{"compound": "BaSnPbTe3", "space_group": "C2/m", "method": "r²SCAN", "ρ [g/cm^3]": 6.317, "⟨dNN⟩ [angstrom]": 3.288, "a [angstrom]": 24.58, "b-axis length [angstrom]": 4.706, "cell parameter along the c axis [angstrom]": 8.152, "lattice parameter β (conventional cell) [degrees]": 109.4}
{"compound": "monoclinic Ta3SiGe5", "space_group": "C2", "method": "r²SCAN", "ρ [g/cm^3]": 10.94, "⟨dNN⟩ [angstrom]": 2.628, "a [angstrom]": 4.941, "b-axis length [angstrom]": 8.553, "cell parameter along the c axis [angstrom]": 6.711, "lattice parameter β (conventional cell) [degrees]": 90.08}
{"compound": "monoclinic In2La2Tl3RbO8", "space_group": "C2/m", "method": "HSE06", "ρ [g/cm^3]": 7.923, "⟨dNN⟩ [angstrom]": 2.432, "a [angstrom]": 12.16, "b-axis length [angstrom]": 7.119, "cell parameter along the c axis [angstrom]": 7.594, "lattice parameter β (conventional cell) [degrees]": 121.7}
{"compound": "orthorhombic CuAu3Ag3", "space_group": "Imm2", "method": "r²SCAN", "ρ [g/cm^3]": 13.96, "⟨dNN⟩ [angstrom]": 2.797, "a [angstrom]": 2.881, "b-axis length [angstrom]": 3.967, "cell parameter along the c axis [angstrom]": 20.36, "mean nearest-neighbour (NN) distance of silver for a coordination number of 12 [angstrom]": 2.874}
{"compound": "monoclinic Mo6TaNb2", "space_group": "C2/m", "method": "r²SCAN", "ρ [g/cm^3]": 10.65, "⟨dNN⟩ [angstrom]": 2.743, "b-axis length [angstrom]": 4.509, "cell parameter along the c axis [angstrom]": 5.314, "lattice parameter β (conventional cell) [degrees]": 111.1, "mean nearest-neighbour (NN) distance of molybdenum for a coordination number of 8 [angstrom]": 2.762}
{"compound": "Ru4Pd2Ni2Si7Ge", "space_group": "Cm", "method": "r²SCAN", "ρ [g/cm^3]": 7.676, "⟨dNN⟩ [angstrom]": 2.386, "a [angstrom]": 11.13, "b-axis length [angstrom]": 6.149, "cell parameter along the c axis [angstrom]": 8.441, "lattice parameter β (conventional cell) [degrees]": 131.2}
{"compound": "cubic Mg4TeS3O16", "space_group": "P-43m", "method": "r²SCAN", "ρ [g/cm^3]": 1.893, "⟨dNN⟩ [angstrom]": 1.599, "a [angstrom]": 7.969, "mean nearest-neighbour (NN) distance of sulfur for a coordination number of 4 [angstrom]": 1.463, "mean nearest-neighbour (NN) distance of tellurium for a coordination number of 4 [angstrom]": 1.784}
{"compound": "trigonal Sn8PtNi7", "space_group": "P-3m1", "method": "r²SCAN", "ρ [g/cm^3]": 9.250, "⟨dNN⟩ [angstrom]": 2.570, "a [angstrom]": 7.944, "cell parameter along the c axis [angstrom]": 5.110, "mean nearest-neighbour (NN) distance of platinum for a coordination number of 8 [angstrom]": 2.666, "mean nearest-neighbour (NN) distance of nickel for a coordination number of 8 [angstrom]": 2.600}
{"compound": "orthorhombic PbSnSi6C4Ge4", "space_group": "Amm2", "method": "r²SCAN", "ρ [g/cm^3]": 5.155, "⟨dNN⟩ [angstrom]": 2.088, "cell parameter along the c axis [angstrom]": 10.70, "mean nearest-neighbour (NN) distance of tin for a coordination number of 4 [angstrom]": 2.579, "mean nearest-neighbour (NN) distance of lead for a coordination number of 4 [angstrom]": 2.661}
{"compound": "Ga2TaNbO8", "space_group": "P2", "method": "HSE06", "ρ [g/cm^3]": 7.069, "⟨dNN⟩ [angstrom]": 1.921, "mean nearest-neighbour (NN) distance of tantalum for a coordination number of 6 [angstrom]": 1.994, "mean nearest-neighbour (NN) distance of niobium for a coordination number of 6 [angstrom]": 1.994}
{"compound": "cubic ordered Nb3Se0.75S0.25", "space_group": "Fm-3", "method": "r²SCAN", "ρ [g/cm^3]": 8.559, "⟨dNN⟩ [angstrom]": 2.631, "a [angstrom]": 10.24, "mean nearest-neighbour (NN) distance of sulfur for a coordination number of 12 [angstrom]": 2.844, "mean nearest-neighbour (NN) distance of selenium for a coordination number of 12 [angstrom]": 2.868}
{"compound": "triclinic GaTaOBr2Cl2", "space_group": "P1", "method": "rev-vdW-DF2", "ρ [g/cm^3]": 4.775, "⟨dNN⟩ [angstrom]": 2.404, "a [angstrom]": 6.707, "b-axis length [angstrom]": 7.739, "cell parameter along the c axis [angstrom]": 8.218, "mean Cl NN distance [angstrom]": 2.401}
{"compound": "orthorhombic Ni4ZrTi2Si4", "space_group": "Immm", "method": "r²SCAN", "ρ [g/cm^3]": 6.119, "⟨dNN⟩ [angstrom]": 2.393, "a [angstrom]": 3.718, "b-axis length [angstrom]": 6.372, "cell parameter along the c axis [angstrom]": 12.24, "mean nearest-neighbour (NN) distance of titanium for a coordination number of 12 [angstrom]": 2.712}
{"compound": "orthorhombic TiTa5Nb6", "space_group": "Immm", "method": "r²SCAN", "ρ [g/cm^3]": 11.63, "⟨dNN⟩ [angstrom]": 2.848, "a [angstrom]": 4.653, "b-axis length [angstrom]": 6.604, "cell parameter along the c axis [angstrom]": 14.03, "mean nearest-neighbour (NN) distance of tantalum for a coordination number of 8 [angstrom]": 2.855}
{"compound": "YAl2InN4", "space_group": "P2/m", "method": "HSE06", "ρ [g/cm^3]": 6.033, "⟨dNN⟩ [angstrom]": 2.137, "a [angstrom]": 5.346, "b-axis length [angstrom]": 3.141, "cell parameter along the c axis [angstrom]": 5.429, "lattice parameter β (conventional cell) [degrees]": 108.7}
{"compound": "hexagonal Ni3Sc2Ge", "space_group": "P6_3/mmc", "method": "r²SCAN", "ρ [g/cm^3]": 6.658, "⟨dNN⟩ [angstrom]": 2.564, "a [angstrom]": 4.997, "cell parameter along the c axis [angstrom]": 7.810, "mean nearest-neighbour (NN) distance of germanium for a coordination number of 6 [angstrom]": 2.445}
{"compound": "monoclinic Al2Ga8N4As5P", "space_group": "Pm", "method": "r²SCAN", "ρ [g/cm^3]": 5.036, "⟨dNN⟩ [angstrom]": 2.133, "a [angstrom]": 6.380, "b-axis length [angstrom]": 3.676, "cell parameter along the c axis [angstrom]": 15.24, "lattice parameter β (conventional cell) [degrees]": 98.04}
{"compound": "orthorhombic In3Ag3Y3SrBa2", "space_group": "Imm2", "method": "PBEsol", "ρ [g/cm^3]": 6.348, "⟨dNN⟩ [angstrom]": 3.251, "a [angstrom]": 5.443, "b-axis length [angstrom]": 16.31, "cell parameter along the c axis [angstrom]": 7.643, "mean nearest-neighbour (NN) distance of strontium for a coordination number of 8 [angstrom]": 3.221}
{"compound": "Mg2TiGeN4", "space_group": "Pmn21", "method": "HSE06", "ρ [g/cm^3]": 3.897, "⟨dNN⟩ [angstrom]": 1.916, "a [angstrom]": 6.484, "b-axis length [angstrom]": 5.754, "cell parameter along the c axis [angstrom]": 5.142, "mean nearest-neighbour (NN) distance of germanium for a coordination number of 4 [angstrom]": 1.869}
{"compound": "monoclinic Bi3Li3La3Sb", "space_group": "Cc", "method": "PBEsol", "ρ [g/cm^3]": 7.795, "⟨dNN⟩ [angstrom]": 2.854, "a [angstrom]": 10.04, "b-axis length [angstrom]": 14.21, "cell parameter along the c axis [angstrom]": 8.682, "lattice parameter β (conventional cell) [degrees]": 125.3}
{"compound": "triclinic ordered InSe0.75S0.25", "space_group": "P1", "method": "r²SCAN+D3(BJ)", "ρ [g/cm^3]": 5.783, "⟨dNN⟩ [angstrom]": 2.619, "a [angstrom]": 6.177, "b-axis length [angstrom]": 6.211, "cell parameter along the c axis [angstrom]": 6.222, "mean nearest-neighbour (NN) distance of selenium for a coordination number of 3 [angstrom]": 2.680}
{"compound": "BaSrZrTiO6", "space_group": "F-43m", "method": "PBEsol", "ρ [g/cm^3]": 5.777, "⟨dNN⟩ [angstrom]": 2.154, "a [angstrom]": 8.087, "mean nearest-neighbour (NN) distance of barium for a coordination number of 12 [angstrom]": 2.860, "mean nearest-neighbour (NN) distance of strontium for a coordination number of 12 [angstrom]": 2.860}
{"compound": "cubic ordered MgHf0.75Zr0.25RhGa", "space_group": "P-43m", "method": "r²SCAN", "ρ [g/cm^3]": 8.776, "⟨dNN⟩ [angstrom]": 2.774, "a [angstrom]": 6.444, "mean nearest-neighbour (NN) distance of hafnium for a coordination number of 8 [angstrom]": 2.781, "mean nearest-neighbour (NN) distance of zirconium for a coordination number of 8 [angstrom]": 2.821}
{"compound": "rhombohedral ordered IrAsTe0.25Se0.75", "space_group": "R3", "method": "HSE06", "ρ [g/cm^3]": 11.01, "⟨dNN⟩ [angstrom]": 2.454, "a [angstrom]": 8.526, "cell parameter along the c axis [angstrom]": 10.30, "mean nearest-neighbour (NN) distance of tellurium for a coordination number of 4 [angstrom]": 2.556, "mean nearest-neighbour (NN) distance of selenium for a coordination number of 4 [angstrom]": 2.507}